Relaxed structures from a DFT study of an adatom of Ag on free-standing monolayer InSe

They can include metastable forms and reference structures, such as a clean host or a free molecule. Learned potentials proposed many of the starting structures, and made any amorphous part.

A slab (AgIn72Se72, charge -1), relaxed in HSE06:
145
Lattice="24.2335 0 0 -12.1167 20.9868 0 0 0 21" pbc="T T F"
Se 0.013 2.338 7.024
Se 4.058 2.323 7.025
Se 8.08 2.331 7.039
Se 12.114 2.331 7.038
Se 16.137 2.323 7.025
Se 20.182 2.338 7.023
Se -2.019 5.846 7.025
Se 2.022 5.85 7.026
Se 6.06 5.831 7.039
Se 10.097 5.829 7.038
Se 14.134 5.831 7.039
Se 18.173 5.85 7.025
Se -4.039 9.336 7.037
Se 0.001 9.336 7.038
Se 4.04 9.329 7.04
Se 8.077 9.328 7.038
Se 12.117 9.328 7.038
Se 16.155 9.33 7.039
Se -6.056 12.826 7.041
Se -2.019 12.829 7.037
Se 2.018 12.826 7.042
Se 6.057 12.823 7.04
Se 10.097 12.823 7.04
Se 14.138 12.823 7.04
Se -8.07 16.317 7.037
Se -4.034 16.32 7.036
Se -0.004 16.32 7.036
Se 4.031 16.317 7.037
Se 8.061 16.311 7.026
Se 12.134 16.311 7.026
Se -10.083 19.812 7.026
Se -6.049 19.816 7.036
Se -2.019 19.818 7.04
Se 2.011 19.816 7.036
Se 6.045 19.812 7.026
Se 10.098 19.806 7.025
In -2.019 3.501 8.246
In -12.113 20.984 8.248
In 8.075 20.985 8.247
In 4.048 -0.001 8.282
In 8.081 0.001 8.293
In 12.115 0.001 8.293
In 16.147 0 8.282
In 2.04 3.509 8.282
In 6.061 3.497 8.291
In 10.097 3.498 8.294
In 14.133 3.498 8.291
In 18.155 3.509 8.281
In -4.043 7.002 8.283
In 0.004 7.002 8.283
In 4.04 6.998 8.292
In 8.08 6.996 8.291
In 12.115 6.996 8.291
In 16.154 6.998 8.291
In -6.06 10.494 8.294
In -2.019 10.499 8.291
In 2.022 10.494 8.295
In 6.059 10.493 8.296
In 10.097 10.491 8.292
In 14.136 10.493 8.295
In -8.077 13.988 8.294
In -4.037 13.992 8.294
In -0.001 13.992 8.294
In 4.039 13.989 8.294
In 8.076 13.989 8.293
In 12.118 13.989 8.293
In -10.092 17.481 8.283
In -6.052 17.485 8.29
In -2.019 17.486 8.293
In 2.014 17.485 8.291
In 6.054 17.482 8.283
In 10.098 17.465 8.283
In -2.019 3.517 11.049
In 8.06 20.976 11.05
In 4.05 0.005 11.084
In 8.081 0.001 11.095
In 12.114 0.001 11.095
In 16.146 0.005 11.085
In 2.048 3.515 11.107
In 6.076 3.497 11.094
In 10.097 3.496 11.097
In 14.119 3.497 11.093
In 18.146 3.515 11.105
In 0.009 7 11.086
In 4.047 7.011 11.094
In 8.081 6.997 11.092
In 12.113 6.997 11.092
In 16.148 7.011 11.093
In 20.186 7.001 11.085
In -6.061 10.495 11.096
In -2.019 10.497 11.093
In 2.022 10.495 11.096
In 6.057 10.494 11.098
In 10.097 10.489 11.093
In 14.138 10.494 11.098
In -8.077 13.987 11.096
In -4.037 13.991 11.095
In -0.001 13.992 11.095
In 4.039 13.988 11.096
In 8.068 13.977 11.095
In 12.126 13.977 11.095
In -6.054 17.486 11.092
In -2.019 17.487 11.095
In 2.016 17.487 11.092
In 6.058 17.478 11.086
In 10.097 17.458 11.108
In 14.137 17.477 11.085
In -12.097 20.975 11.05
Se -2.02 5.826 12.332
Se 6.061 5.831 12.344
Se 10.097 5.83 12.348
Se 14.133 5.831 12.343
Se -4.038 9.328 12.345
Se -0.001 9.328 12.345
Se 8.079 9.327 12.348
Se 12.116 9.327 12.348
Se -6.055 12.826 12.349
Se 2.017 12.826 12.35
Se 10.097 12.822 12.344
Se -8.076 16.322 12.345
Se -4.037 16.322 12.35
Se -0.002 16.322 12.35
Se 4.038 16.323 12.345
Se -10.096 19.82 12.332
Se -6.057 19.819 12.345
Se -2.019 19.817 12.349
Se 2.019 19.82 12.345
Se 6.059 19.822 12.332
Se -0.036 2.31 12.356
Se 4.063 2.329 12.351
Se 8.087 2.327 12.355
Se 12.108 2.327 12.355
Se 16.132 2.33 12.35
Se 20.229 2.312 12.354
Se 2.029 5.851 12.352
Se 18.165 5.852 12.35
Se 4.039 9.337 12.356
Se 16.156 9.337 12.356
Se -2.019 12.827 12.35
Se 6.05 12.82 12.356
Se 14.145 12.82 12.356
Se 8.064 16.304 12.352
Se 12.131 16.304 12.352
Se 10.097 19.865 12.359
Ag 22.214 1.167 13.977

A slab (AgIn72Se72, charge -2, net moment 1 μB), relaxed in r2SCAN+rVV10:
145
Lattice="24.0428 0 0 -12.0214 20.8217 0 0 0 21" pbc="T T F"
Se -9.857 19.551 7.134
Se 7.924 16.175 7.285
Se 8.015 2.315 7.429
Se -0.024 2.399 7.361
Se 6.011 5.778 7.427
Se 10.025 5.78 7.432
Se 4.001 9.243 7.429
Se 12.028 9.244 7.418
Se 16.051 9.217 7.45
Se 8.014 9.251 7.419
Se -5.987 12.693 7.426
Se 2 12.709 7.435
Se 5.994 12.707 7.401
Se 10.029 12.734 7.402
Se 14.044 12.698 7.41
Se -7.989 16.162 7.41
Se -3.977 16.173 7.417
Se 0.017 16.192 7.449
Se 4.001 16.211 7.446
Se 12.034 16.197 7.362
Se -5.963 19.654 7.395
Se -1.978 19.662 7.433
Se 3.971 2.322 7.476
Se 12.042 2.313 7.46
Se 16.07 2.314 7.502
Se 18.058 5.722 7.507
Se 1.998 5.751 7.542
Se 14.04 5.77 7.463
Se -3.991 9.215 7.47
Se -0.001 9.22 7.467
Se -1.991 12.698 7.452
Se 9.999 19.567 7.543
Se 2.036 19.669 7.46
Se -2.005 5.706 7.596
Se 6.12 19.714 7.664
Se 20.101 2.19 7.771
In -11.837 20.788 8.488
In 8.005 13.942 8.637
In 14.001 17.375 8.637
In -8.054 20.749 8.621
In 5.999 3.462 8.709
In 10.018 3.467 8.709
In 14.051 3.458 8.748
In 4.022 6.942 8.729
In 8.012 6.942 8.698
In 12.027 6.943 8.709
In 16.053 6.911 8.743
In -5.996 10.394 8.721
In -1.995 10.388 8.741
In 2.006 10.399 8.718
In 6.007 10.419 8.693
In 10.022 10.435 8.677
In 14.035 10.403 8.695
In -8.003 13.867 8.688
In -4.001 13.869 8.707
In 0.011 13.875 8.716
In 4.017 13.886 8.692
In 12.038 13.931 8.659
In -6.002 17.337 8.67
In -1.994 17.346 8.707
In 6.059 17.307 8.739
In 2.021 17.354 8.737
In -3.998 20.813 8.698
In 0.022 20.81 8.722
In 1.932 3.401 8.794
In -0.004 6.927 8.798
In 20.034 6.915 8.789
In 4.031 20.819 8.785
In -1.904 3.385 8.932
In 18.058 3.43 8.851
In 9.955 17.172 8.878
In 8.209 20.676 9.092
In 11.728 20.206 11.144
In 12.019 13.946 11.445
In 8.065 14.023 11.424
In -10.024 17.368 11.45
In -8.106 20.769 11.412
In 5.989 3.468 11.49
In 10.003 3.473 11.492
In 14.026 3.471 11.534
In 16.03 6.94 11.528
In 4.026 6.969 11.504
In 8.008 6.951 11.484
In 12.014 6.956 11.492
In -6.014 10.426 11.505
In -1.997 10.409 11.528
In 2.015 10.418 11.505
In 10.019 10.448 11.459
In 14.023 10.424 11.477
In 6.03 10.46 11.475
In -4.007 13.884 11.492
In 0.014 13.885 11.5
In 4.029 13.897 11.477
In 16.024 13.883 11.471
In -6.003 17.348 11.453
In 6.073 17.35 11.533
In -1.999 17.351 11.492
In 2.025 17.36 11.523
In -4.04 20.818 11.48
In -0.03 20.814 11.505
In 15.965 0.009 11.554
In 1.913 3.377 11.602
In 18.026 3.47 11.627
In -0.002 6.949 11.578
In 20.007 6.968 11.565
In -1.907 3.443 11.737
In 10.261 17.773 11.733
In 8.13 20.693 11.934
Se 4.019 2.252 12.735
Se 8.024 9.271 12.742
Se 14.019 12.727 12.733
Se 6.067 12.779 12.715
Se 10.018 12.758 12.705
Se -7.988 16.194 12.721
Se -10.087 19.678 12.695
Se -6.05 19.662 12.714
Se 8.002 2.312 12.76
Se 11.996 2.315 12.776
Se 2.051 5.799 12.766
Se 6.023 5.783 12.773
Se 10.011 5.791 12.761
Se 14.002 5.801 12.788
Se -4.021 9.302 12.812
Se 0.019 9.29 12.815
Se 4.039 9.292 12.772
Se 12.011 9.273 12.75
Se 16.02 9.269 12.773
Se -6.013 12.739 12.768
Se -1.998 12.739 12.774
Se 2.023 12.735 12.765
Se -4.003 16.197 12.757
Se 0 16.196 12.773
Se 4.018 16.182 12.777
Se 12.127 16.155 12.827
Se 8.121 16.266 12.753
Se -2.042 19.663 12.768
Se 1.93 19.66 12.818
Se 15.984 2.32 12.863
Se 20.02 2.362 12.926
Se 18.004 5.818 12.859
Se -2.042 5.878 12.852
Se 5.843 19.627 12.851
Se 0.052 2.792 13.349
Ag 22.988 0.553 13.514
Se 9.387 19.465 13.866

A slab (AgIn72Se72, charge -2, net moment 3 μB), relaxed in r2SCAN+rVV10:
145
Lattice="24.0428 0 0 -12.0214 20.8217 0 0 0 21" pbc="T T F"
Se -9.851 19.556 7.287
Se 10.021 12.722 7.544
Se -7.988 16.154 7.541
Se 7.966 16.185 7.542
Se 9.93 19.609 7.523
Se -5.968 19.652 7.543
Se 3.966 2.328 7.634
Se 8.007 2.315 7.582
Se 12.035 2.312 7.603
Se 16.06 2.317 7.641
Se -0.018 2.353 7.566
Se 18.049 5.736 7.644
Se 6.005 5.774 7.58
Se 10.019 5.779 7.581
Se 14.034 5.772 7.605
Se -3.993 9.213 7.614
Se -0.002 9.214 7.619
Se 3.995 9.236 7.583
Se 8.008 9.247 7.572
Se 12.024 9.242 7.567
Se 16.042 9.224 7.592
Se -5.994 12.693 7.571
Se -1.993 12.695 7.596
Se 2.001 12.706 7.59
Se 5.996 12.71 7.555
Se 14.032 12.707 7.559
Se -3.98 16.172 7.56
Se 0.015 16.189 7.593
Se 4.003 16.202 7.587
Se 12.013 16.203 7.56
Se -1.986 19.662 7.577
Se 2.025 19.667 7.604
Se 1.988 5.733 7.715
Se -2 5.697 7.755
Se 6.076 19.705 7.753
Se 20.095 2.247 7.869
In -11.91 20.7 8.514
In 6.001 10.409 8.846
In 10.018 10.419 8.832
In 14.029 10.401 8.843
In -8.004 13.861 8.834
In 4.011 13.881 8.849
In 8.008 13.885 8.817
In 12.023 13.892 8.821
In -5.999 17.332 8.814
In -10.005 17.367 8.786
In -8.03 20.767 8.774
In -3.997 20.815 8.847
In 16.028 0.006 8.922
In 6.001 3.466 8.869
In 10.014 3.466 8.859
In 14.038 3.463 8.892
In 4.02 6.936 8.884
In 8.009 6.936 8.852
In 12.021 6.938 8.858
In 16.041 6.919 8.887
In 20.028 6.918 8.932
In -6 10.391 8.865
In -1.997 10.387 8.889
In 2.002 10.394 8.874
In -4.001 13.865 8.85
In 0.006 13.872 8.865
In -1.996 17.345 8.852
In 6.012 17.328 8.899
In 9.983 17.317 8.908
In 2.015 17.351 8.88
In 0.01 20.813 8.868
In 1.945 3.396 8.986
In 18.038 3.451 8.985
In -0.007 6.931 8.962
In -1.914 3.392 9.102
In 8.14 20.726 9.118
In 11.824 20.322 11.241
In 7.981 -0.001 11.632
In 10.003 3.469 11.648
In 8.007 6.942 11.641
In 12.011 6.948 11.645
In 6.021 10.445 11.634
In 10.017 10.43 11.619
In 14.019 10.416 11.63
In -4.01 13.882 11.639
In 4.02 13.891 11.638
In 8.046 13.948 11.599
In 12.015 13.907 11.607
In 16.024 13.883 11.62
In -6.003 17.342 11.601
In -9.997 17.36 11.588
In -2.003 17.351 11.64
In -8.09 20.789 11.566
In 15.958 0.015 11.697
In 5.994 3.469 11.655
In 14.018 3.471 11.682
In 16.022 6.94 11.677
In -0.007 6.96 11.744
In 4.03 6.97 11.662
In 19.997 6.979 11.71
In -6.02 10.427 11.651
In -2.003 10.411 11.68
In 2.01 10.416 11.664
In 0.006 13.883 11.652
In 6.038 17.344 11.685
In 2.018 17.353 11.67
In 10.225 17.664 11.73
In -0.035 20.816 11.655
In 1.916 3.388 11.801
In 18.019 3.474 11.766
In -1.902 3.471 11.909
In 8.062 20.725 11.946
Se 8.126 16.247 12.837
Se -10.1 19.677 12.825
Se 4.024 2.249 12.912
Se 8.003 2.306 12.921
Se 11.998 2.311 12.931
Se 2.052 5.812 12.933
Se 6.019 5.782 12.936
Se 10.01 5.787 12.919
Se 14.002 5.796 12.941
Se 4.032 9.288 12.934
Se 8.019 9.264 12.9
Se 12.012 9.266 12.907
Se 16.016 9.269 12.924
Se -6.021 12.741 12.916
Se -2.006 12.741 12.927
Se 2.016 12.736 12.922
Se 10.02 12.739 12.885
Se 14.018 12.729 12.89
Se 6.047 12.762 12.892
Se -7.993 16.192 12.881
Se -4.008 16.197 12.906
Se -0.004 16.196 12.924
Se 4.011 16.18 12.942
Se 12.094 16.179 12.914
Se -6.06 19.658 12.861
Se -2.045 19.662 12.919
Se 15.987 2.318 13.005
Se 20.024 2.327 13.049
Se 18.004 5.812 13.004
Se -2.058 5.894 13.015
Se -4.03 9.304 12.963
Se 0.011 9.297 12.978
Se 5.865 19.639 12.985
Se 1.937 19.658 12.96
Ag 23.029 0.597 13.586
Se 0.043 2.849 13.563
Se 9.52 19.42 13.713

A slab (AgIn72Se72, net moment 1 μB), relaxed in HSE06:
145
Lattice="24.2335 0 0 -12.1167 20.9868 0 0 0 21" pbc="T T F"
Se -10.043 19.777 7.526
Se 10.017 19.778 7.52
Se 8.051 2.334 7.645
Se 12.103 2.331 7.639
Se 16.156 2.334 7.643
Se -0.012 2.47 7.583
Se 6.043 5.823 7.634
Se 10.083 5.822 7.63
Se 14.125 5.822 7.629
Se 18.165 5.824 7.633
Se -4.047 9.338 7.622
Se -0.012 9.332 7.644
Se 4.022 9.337 7.623
Se 8.061 9.317 7.625
Se 12.104 9.315 7.622
Se 16.148 9.317 7.624
Se -6.067 12.825 7.623
Se -2.03 12.83 7.634
Se 2.005 12.83 7.634
Se 6.042 12.824 7.623
Se 10.08 12.812 7.623
Se 14.128 12.812 7.623
Se -8.078 16.308 7.614
Se -4.049 16.327 7.633
Se -0.013 16.33 7.632
Se 4.024 16.327 7.632
Se 8.052 16.306 7.613
Se 12.105 16.304 7.646
Se -6.067 19.823 7.646
Se -2.033 19.826 7.635
Se 2.007 19.826 7.634
Se 6.041 19.824 7.643
Se 3.987 2.355 7.695
Se 20.22 2.357 7.692
Se -2.031 5.829 7.707
Se 2.006 5.828 7.707
In -0.015 0.058 8.588
In 8.069 0.003 8.898
In 12.104 0 8.892
In 16.139 0.003 8.896
In 6.041 3.505 8.911
In 10.08 3.495 8.891
In 14.127 3.495 8.89
In 18.166 3.505 8.909
In -0.012 7.022 8.939
In 4.045 7.018 8.896
In 8.064 6.988 8.885
In 12.104 6.986 8.881
In 16.144 6.988 8.883
In 20.162 7.019 8.896
In -2.033 10.499 8.892
In 2.008 10.499 8.892
In 6.045 10.493 8.877
In 10.083 10.478 8.875
In 14.126 10.478 8.874
In 18.164 10.494 8.875
In -4.052 13.993 8.883
In -0.013 13.999 8.887
In 4.028 13.994 8.883
In 8.062 13.984 8.876
In 12.104 13.959 8.88
In 16.146 13.985 8.876
In -6.077 17.481 8.883
In -2.031 17.494 8.887
In 2.006 17.494 8.887
In 6.051 17.481 8.882
In 10.081 17.491 8.863
In 14.126 17.49 8.868
In -8.105 20.978 8.875
In 8.08 20.979 8.872
In -2.011 3.512 8.996
In 1.985 3.511 8.998
In 12.104 19.802 11.07
In 4.014 0.007 11.677
In 8.066 0.001 11.695
In 12.104 -0.001 11.691
In 16.142 0.001 11.693
In 20.194 0.008 11.673
In 6.037 3.503 11.71
In 10.081 3.493 11.691
In 14.127 3.493 11.689
In 18.172 3.503 11.707
In -0.013 7.038 11.734
In 4.058 7.046 11.687
In 8.065 6.984 11.685
In 12.104 6.982 11.68
In 16.143 6.984 11.683
In 20.151 7.045 11.687
In -2.036 10.511 11.693
In 2.012 10.512 11.693
In 6.049 10.498 11.675
In 10.081 10.465 11.673
In 14.128 10.466 11.673
In 18.159 10.498 11.673
In 12.105 13.913 11.677
In -4.053 13.997 11.682
In -0.013 14.004 11.685
In 4.027 13.997 11.682
In 8.053 13.961 11.676
In 16.155 13.961 11.676
In 10.059 17.349 11.675
In 14.148 17.352 11.68
In -6.072 17.482 11.684
In -2.031 17.495 11.686
In 2.006 17.495 11.686
In 6.048 17.481 11.682
In -1.981 3.527 11.812
In 1.955 3.524 11.813
Se 12.105 2.331 12.942
Se 16.146 2.331 12.949
Se 10.086 5.825 12.941
Se 14.122 5.825 12.94
Se 8.061 9.318 12.932
Se 12.104 9.314 12.931
Se 16.148 9.318 12.931
Se -6.065 12.819 12.939
Se -2.033 12.845 12.94
Se 2.008 12.846 12.94
Se 6.039 12.819 12.939
Se 10.072 12.791 12.934
Se 14.137 12.791 12.934
Se 12.103 16.239 12.941
Se -4.05 16.328 12.938
Se -0.013 16.333 12.942
Se 4.025 16.328 12.937
Se -6.08 19.819 12.929
Se -2.032 19.822 12.947
Se 2.007 19.822 12.947
Se 6.055 19.819 12.925
Se 4.021 2.318 12.961
Se 8.063 2.331 12.951
Se 20.188 2.317 12.958
Se 6.049 5.837 12.954
Se 18.158 5.837 12.953
Se -2.08 5.926 12.954
Se 2.055 5.925 12.952
Se -4.065 9.366 12.951
Se -0.012 9.379 12.964
Se 4.039 9.366 12.952
Se -8.052 16.27 12.969
Se 8.027 16.27 12.968
Se -10.061 19.736 12.951
Se 10.031 19.731 12.951
Se -0.013 2.866 13.394
Ag -0.018 0.374 13.48

A slab (AgIn72Se72, charge -1), relaxed in HSE06:
145
Lattice="24.2335 0 0 -12.1167 20.9868 0 0 0 21" pbc="T T F"
Se 7.947 16.247 7.305
Se 12.235 16.239 7.381
Se 10.077 5.791 7.546
Se 14.139 5.795 7.547
Se 4.023 9.312 7.542
Se 8.056 9.284 7.509
Se 12.118 9.28 7.488
Se 16.191 9.274 7.508
Se -6.03 12.815 7.527
Se 2.012 12.825 7.543
Se 6.034 12.795 7.493
Se 10.094 12.79 7.468
Se 14.192 12.756 7.469
Se 4.024 16.344 7.545
Se 8.028 2.313 7.612
Se 12.101 2.319 7.584
Se 16.176 2.328 7.604
Se 6.03 5.783 7.583
Se 18.202 5.782 7.579
Se -4.015 9.314 7.554
Se 0.003 9.307 7.593
Se -2.009 12.826 7.563
Se -8.074 16.319 7.57
Se -4.043 16.334 7.576
Se -0.002 16.341 7.571
Se -6.125 19.825 7.639
Se -2.056 19.828 7.599
Se 2.017 19.836 7.586
Se 3.961 2.313 7.706
Se -2.013 5.78 7.711
Se 1.994 5.782 7.702
Se 10.054 19.74 7.682
Se -10.205 19.813 7.721
Se 6.118 19.881 7.7
Se -0.04 2.3 7.787
Se 20.263 2.271 7.849
In 10.063 17.216 8.608
In 14.153 10.439 8.733
In 10.093 10.464 8.726
In 12.152 13.948 8.682
In 8.069 14.006 8.697
In 10.07 3.476 8.831
In 14.136 3.478 8.83
In 4.044 7.003 8.839
In 8.06 6.97 8.797
In 12.108 6.967 8.776
In 16.169 6.959 8.792
In -6.052 10.481 8.775
In -2.013 10.495 8.825
In 2.026 10.498 8.813
In 6.055 10.485 8.77
In -4.035 13.991 8.808
In 0.009 14.001 8.811
In 4.049 13.995 8.77
In 16.162 13.966 8.767
In -6.077 17.472 8.848
In -2.025 17.489 8.836
In 2.025 17.499 8.828
In 6.101 17.462 8.767
In -0.016 20.978 8.841
In 16.151 0.003 8.872
In 6.014 3.475 8.889
In 18.178 3.484 8.908
In -0.009 7.008 8.921
In 20.178 7.001 8.851
In 14.094 17.43 8.854
In -8.164 20.947 8.929
In -4.086 20.971 8.87
In 1.968 3.469 9.018
In -1.987 3.502 9.096
In 8.16 20.891 9.101
In 12.002 20.951 9.101
In 10.41 17.288 11.368
In 14.154 10.424 11.528
In 10.092 10.463 11.521
In 12.179 13.851 11.48
In 8.146 14.092 11.501
In 10.068 3.481 11.629
In 14.122 3.489 11.63
In 8.067 6.982 11.596
In 12.1 6.975 11.574
In 16.145 6.987 11.59
In -4.094 7.09 11.64
In 4.093 7.092 11.625
In -6.066 10.508 11.573
In -2.012 10.533 11.625
In 2.052 10.546 11.614
In 6.101 10.555 11.567
In 16.175 13.937 11.567
In -4.028 14 11.607
In 0.028 14.019 11.609
In 4.085 14.027 11.567
In -6.057 17.468 11.646
In -2.005 17.491 11.634
In 2.06 17.507 11.626
In 6.165 17.517 11.573
In -0.029 20.979 11.639
In 16.124 0.019 11.662
In 6.013 3.478 11.689
In 18.147 3.556 11.697
In 0.007 7.079 11.717
In 14.169 17.33 11.669
In 11.646 19.796 11.65
In -8.223 20.933 11.723
In -4.101 20.967 11.669
In 2.003 3.564 11.822
In 20.244 0.036 11.936
In -1.967 3.654 11.902
Se 10.104 12.796 12.736
Se 14.116 5.838 12.849
Se 8.087 9.328 12.817
Se 12.11 9.314 12.796
Se 16.161 9.315 12.828
Se 14.178 12.718 12.797
Se -6.042 12.816 12.846
Se 2.068 12.882 12.85
Se 6.138 12.898 12.789
Se 4.117 16.346 12.824
Se 8.263 16.42 12.753
Se 8.061 2.322 12.911
Se 12.094 2.33 12.882
Se 16.122 2.35 12.925
Se 6.063 5.844 12.89
Se 10.089 5.827 12.854
Se 18.14 5.902 12.917
Se 2.105 6.003 12.92
Se -4.06 9.42 12.88
Se 0.028 9.439 12.906
Se 4.098 9.429 12.867
Se -1.997 12.867 12.865
Se 12.206 16.041 12.88
Se -8.011 16.213 12.898
Se -4.016 16.316 12.884
Se 0.033 16.339 12.874
Se -10.19 19.647 12.945
Se -6.117 19.79 12.916
Se -2.049 19.816 12.896
Se 1.984 19.824 12.902
Se 5.974 19.796 12.914
Se 4.023 2.296 12.98
Se 20.143 2.471 13.009
Se -2.094 6.075 12.977
Se 0.062 3.178 13.512
Ag 23.384 0.93 13.695
Se 9.773 19.991 13.677

A slab (AgIn72Se72, charge +1), relaxed in rev-vdW-DF2:
145
Lattice="24.2958 0 0 -12.1479 21.0408 0 0 0 21" pbc="T T F"
Se 0 2.385 7.122
Se -8.058 16.342 7.122
Se 8.059 16.342 7.122
Se 12.148 16.337 7.101
Se -10.098 19.886 7.105
Se 10.099 19.886 7.104
Se 4.057 2.347 7.183
Se 8.102 2.34 7.19
Se 12.148 2.339 7.19
Se 16.194 2.34 7.189
Se 20.239 2.348 7.181
Se 6.076 5.846 7.187
Se 10.124 5.844 7.189
Se 14.172 5.844 7.189
Se 18.22 5.846 7.186
Se -2.028 5.856 7.177
Se 2.029 5.856 7.177
Se 8.098 9.348 7.186
Se 12.148 9.347 7.187
Se 16.198 9.348 7.185
Se -4.049 9.351 7.182
Se 0 9.355 7.179
Se 4.05 9.351 7.183
Se -6.065 12.849 7.175
Se 6.066 12.849 7.175
Se 10.119 12.846 7.18
Se 14.178 12.846 7.179
Se -2.021 12.857 7.178
Se 2.022 12.856 7.178
Se -4.037 16.363 7.176
Se 0 16.365 7.182
Se 4.038 16.363 7.176
Se -6.061 19.875 7.182
Se -2.022 19.873 7.187
Se 2.022 19.873 7.186
Se 6.062 19.874 7.181
In 0 0.024 8.328
In -10.103 17.521 8.326
In 10.104 17.522 8.328
In 4.056 0.003 8.436
In 20.24 0.004 8.433
In 12.149 14.02 8.431
In 8.113 0.006 8.479
In 12.148 0.003 8.48
In 16.183 0.006 8.478
In -2.025 3.522 8.454
In 2.025 3.522 8.454
In 6.087 3.516 8.48
In 10.128 3.509 8.482
In 14.168 3.509 8.481
In 18.21 3.516 8.478
In -4.053 7.018 8.475
In 0 7.022 8.468
In 4.053 7.018 8.476
In 8.102 7.012 8.48
In 12.148 7.008 8.481
In 16.195 7.012 8.479
In -6.071 10.514 8.474
In -2.023 10.521 8.472
In 2.024 10.521 8.472
In 6.072 10.515 8.474
In 10.122 10.505 8.477
In 14.175 10.504 8.476
In -8.085 14.019 8.451
In -4.042 14.023 8.467
In 0.001 14.026 8.471
In 4.043 14.023 8.467
In 8.086 14.02 8.452
In -6.06 17.527 8.453
In -2.018 17.535 8.475
In 2.019 17.535 8.474
In 6.062 17.527 8.452
In -0.002 0.068 11.122
In -10.067 17.497 11.121
In 10.068 17.501 11.122
In 8.122 0.007 11.287
In 12.149 0.003 11.288
In 16.175 0.007 11.286
In 4.142 0.053 11.255
In 20.156 0.053 11.253
In -2.028 3.52 11.262
In 2.028 3.52 11.262
In 6.092 3.523 11.288
In 10.129 3.51 11.29
In 14.168 3.51 11.289
In 18.205 3.523 11.286
In -4.051 7.018 11.282
In 0 7.02 11.275
In 4.052 7.018 11.283
In 8.101 7.012 11.288
In 12.148 7.008 11.289
In 16.195 7.012 11.287
In -6.071 10.516 11.281
In -2.023 10.521 11.279
In 2.024 10.521 11.279
In 6.072 10.517 11.281
In 10.119 10.497 11.284
In 14.178 10.497 11.284
In 12.149 13.922 11.251
In -8.088 14.017 11.259
In -4.044 14.024 11.274
In 0.001 14.026 11.279
In 4.045 14.024 11.274
In 8.09 14.018 11.26
In -6.061 17.53 11.261
In -2.02 17.534 11.282
In 2.021 17.534 11.282
In 6.062 17.531 11.26
Se 12.148 16.406 12.44
Se -10.162 19.849 12.435
Se 10.16 19.85 12.44
Se 0 2.315 12.534
Se -8.118 16.376 12.531
Se 8.121 16.377 12.531
Se 8.101 2.339 12.582
Se 12.148 2.337 12.582
Se 16.196 2.339 12.581
Se 20.249 2.349 12.571
Se 4.047 2.35 12.573
Se -2.022 5.84 12.566
Se 2.022 5.84 12.566
Se 10.123 5.845 12.582
Se 14.174 5.845 12.581
Se 6.073 5.85 12.582
Se 18.223 5.85 12.581
Se 12.148 9.349 12.58
Se -4.047 9.353 12.574
Se 0.001 9.351 12.571
Se 4.048 9.353 12.574
Se 8.094 9.351 12.58
Se 16.203 9.35 12.58
Se -6.076 12.863 12.565
Se -2.025 12.859 12.57
Se 2.026 12.859 12.57
Se 6.077 12.863 12.565
Se 10.113 12.854 12.569
Se 14.184 12.854 12.568
Se -4.054 16.365 12.565
Se 0.001 16.363 12.573
Se 4.056 16.365 12.565
Se -6.064 19.864 12.572
Se -2.02 19.868 12.581
Se 2.021 19.868 12.581
Se 6.065 19.864 12.57
Ag 12.154 18.705 13.899
